Simulation summary

crystal & space group & system & functional & remark & result & lab value \\
\hline
HfBaN2 & P4/nmm & - & r2SCAN & - & volume 17.9 Å^3/atom & - \\
MoBiN3 & Pmc2_1 & keeping the YMoN3 lattice & LDA & - & computed direct gap Eg,dir 0.829 eV & - \\
ZnCd2BeTe4 & R3m & +1% biaxial strain parallel to (0001) & PET-OMAD-S (machine-learned potential) & - & volume 29.9 Å^3/atom & - \\
Zn3PdRh2 & P4/mmm & - & vdW-DF2 & - & formation enthalpy -0.40 eV/atom & - \\
Mg2Si2As3P & C2 & - & PBEsol & - & directional harmonic mean hole mass ⟨1/mh*⟩⁻¹ 0.251 mₑ; G_VRH 28.12 GPa; Hill Young's modulus EH 73.80 GPa; highest zone-center phonon frequency of the computed cell 452.9 cm^-1; ΔH_mix relative to MgSiP2 (I-42d) and MgSiAs2 (I-42d) 2.105 meV per atom; ν (Hill average) 0.312 & - \\
Zn5S2Se2Te & R3m & - & r2SCAN & without LO-TO splitting & highest optical phonon frequency at Γ 330 cm^-1 & - \\
PbMgSSe & P4/mmm & - & PBEsol & without LO-TO splitting & highest optical phonon frequency at Γ 192 cm^-1 & - \\
BiAuF4 & I4_1/amd & - & PBEsol & - & volume 15.3 Å^3/atom & - \\
PtIrCe & Imma & - & r2SCAN & - & DOS near EF (about ±0.2 eV) 1.481 states/eV per atom & - \\
InCoSi & P2_1/m & +2% biaxial strain parallel to (010) & r2SCAN & - & DOS near EF (about ±0.2 eV) 0.518 states/eV per atom; strain energy 8.055 meV per atom; average in-plane stress (tensile positive) 4.014 GPa & - \\
WMo2Se6 & Cm & at 1.5 GPa & rVV10 & - & volume 20.7 Å^3/atom & - \\
Hf4SnO9 & C2 & - & r2SCAN & - & volume 16.0 Å^3/atom & - \\
Sn5SSe3Te & R3m & - & PET-OMat-S (machine-learned potential) & - & bulk modulus B 31 GPa & - \\
NaH & Fm-3m & - & PBEsol & - & bulk modulus B 24 GPa & bulk modulus = 19 GPa (NaCl) \\
PbPt4 & I4/m & - & r2SCAN & - & computed band gap Eg 0.00 eV & - \\
TaTl2KSe4 & I-42m & - & PBEsol & - & average electron effective mass 1.04 mₑ & - \\
Sn2Pb2S2TeSe & Pm & +2.4% uniaxial strain along [100], other dimensions held & rVV10 & without LO-TO splitting & highest optical phonon frequency at Γ 243 cm^-1 & - \\
NiPdAg3 & P2/m & at 4 GPa & PBEsol & - & distance from silver to the furthest atom in its first coordination sphere 2.828 Å; volumetric strain -2.449 % & - \\
BaHN & I4mm & - & r2SCAN & - & directional harmonic mean hole mass ⟨1/mh*⟩⁻¹ 0.764 mₑ & - \\
Li3InAg2At6 & P31m & - & r2SCAN & - & volume 40.9 Å^3/atom & - \\
RhCoNb10 & C2/m & -3% biaxial strain parallel to (100) & r2SCAN & - & DOS near EF (about ±0.4 eV) 0.848 states/eV per atom; strain energy 25.23 meV per atom; average in-plane stress (tensile positive) -7.721 GPa & - \\
SnCaSe2 & P4/mmm & - & SevenNet-l3i5 (machine-learned potential) & - & formation enthalpy -1.21 eV/atom & - \\
MgCu2Cl4 & P-42m & - & PBEsol & - & computed band gap Eg 1.62 eV & - \\
Zr2Sc8CdMg & I4/mmm & +1.6% biaxial strain parallel to (110) & r2SCAN & - & lowest zone-centre optic mode frequency (negative when imaginary) 69.42 cm^-1 & - \\